We ran r²SCAN on LaSc5Al4 (space group P4/mmm) and found that its electronic DOS in a window of about ±0.2 eV centered on the Fermi energy is 0.530 states/eV per atom.
We ran r²SCAN on BaCa3Pd intermetallic (space group Pm-3m, no. 221) and found that its electronic DOS in a window of about ±0.4 eV centered on the Fermi energy is 0.841 states/eV per atom.
We ran GGA-PBEsol on a neutral Hf self-interstitial (Hf_i) in Hf4GeC2S (space group P-6m2, no. 187) (32-atom cell, from the pure elements) (remark: doubtful) and found that its defect formation enthalpy ΔH_f is 2.6 eV.
When a neutral W-on-Na antisite (site 2 of 3) in Na3LiWO5 (space group P-1) (40-atom cell, from the pure elements) is calculated with HSE, the defect formation enthalpy ΔH_f is 5.3 eV.
When WRhNi6 intermetallic (space group I4/mmm, no. 139) is calculated with GGA-PBEsol (remark: without LO-TO splitting), the highest optical phonon frequency at Γ is 278 cm-1.
When a neutral Y vacancy (next to 1 Ga, 3 Se and 2 Te) in Y4GaTeSe2 (space group P2/m) (32-atom cell) is calculated with HSE, the electronic DOS in a window of about ±0.4 eV centered on the Fermi energy is 0.281 states/eV per atom.
We ran HISS on GaAlS2Se(010) surface (space group Cm, no. 8) (7.5 Å film) (remark: doubtful: it includes the strain energy of another functional's geometry) and found that its surface energy γ is 0.4 J/m².
When a (110)-cut slab of Ir2CoZn intermetallic (about 8 Å thick, with Fe for the outermost Co) is calculated with r²SCAN (remark: doubtful), the vacuum work function is 5.0 eV.
When Na5Cl4Br(010) surface (space group C2/m, no. 12) (6.0 Å film) is calculated with HISS, the computed band gap is 5.6 eV.
We ran GGA-PBEsol on a neutral Si vacancy in NpSi2 (space group C2/c) (24-atom cell) and found that its electronic DOS in a window of about ±0.4 eV centered on the Fermi energy is 2.003 states/eV per atom, its total magnetic moment per cell is 0.045 Bohr magnetons and its maximum local spin moment is 3.269 Bohr magnetons.
When CuBO2(110) surface (space group I-42d, no. 122) (12.2 Å film) is calculated with HSE, the surface energy γ is 0.4 J/m².
We ran HSE on a (110)-oriented surface of scandium selenide Sc3Se (space group I-4, no. 82) (7.8 Å film) (remark: doubtful: the result may have an error that comes from the set-up or the analysis) and found that its vacuum work function is 2.8 eV.
When Y2NiIn intermetallic (space group P4/mmm, no. 123) is calculated with GGA-PBEsol (remark: without LO-TO splitting), the highest optical phonon frequency at Γ is 166 cm-1.
When the rubidium selenide RbSe (space group P-62m, no. 189) is calculated with r²SCAN, the computed band gap is 1.2 eV.
When WPt14Pd (space group P4/mmm) is calculated with BEEF-vdW, the electronic DOS in a window of about ±0.4 eV centered on the Fermi energy is 1.226 states/eV per atom.
We ran GGA-PBEsol on Al substituting for Ni in MnNiSn (space group F-43m) (1 in 8) and found that its spin polarization ratio near the Fermi energy is 21.67 %, its total magnetic moment per cell is 27.34 Bohr magnetons and its maximum local spin moment is 3.404 Bohr magnetons.
When a (001)-oriented surface of Y2ZnSn intermetallic (space group P21/m, no. 11) (7.9 Å film) is calculated with GGA-PBEsol, the surface energy γ is 1.3 J/m².
When Nb5Mo4Fe intermetallic (space group P4/mmm, no. 123) is calculated with GGA-PBEsol, the ΔE_f is -0.1 eV/atom.
When Mg2Cd2S3Te(11-20) surface (space group P3m1, no. 156) (8.4 Å film) is calculated with r2SCAN+D3(BJ), the surface energy γ is 0.5 J/m².
When In3As2Sb(110) surface (space group Cmc21, no. 36) (8.6 Å film) is calculated with r²SCAN, the ⟨d_NN⟩ is 2.640 Å, the separation of the film's two opposite outermost atomic planes is 8.469 Å and the minimum distance between any two atoms is 2.569 Å.
We ran HSE on HgGa4P4Se (space group R3m, no. 160) and found that its lattice parameter a is 3.916 Å, its c lattice constant is 49.27 Å, its ρ is 5.195 g/cm^3, its ⟨d_NN⟩ is 2.387 Å and its minimum distance between any two atoms is 2.372 Å.
We ran r2SCAN+D3(BJ)-ATM on a freestanding sheet of Pt4S3Se5 (space group Cm, no. 8) (1 layer) (remark: doubtful) and found that its ionisation energy is 5.8 eV.
We ran MACE-MPA-0+D3(BJ) (machine-learned potential) on a neutral Sc-on-In antisite defect (Sc_In) (site 2 of 2) in scandium indium aluminum nitride ScIn3Al4N8 (space group C2, no. 5) (32-atom cell, from the pure elements) and found that its defect formation enthalpy ΔH_f is -3.2 eV.
We ran HSE on NiSbAs(010) surface (space group Pmn21, no. 31) (9.8 Å film) (remark: doubtful: it includes the strain energy of another functional's geometry) and found that its surface energy γ is 1.0 J/m².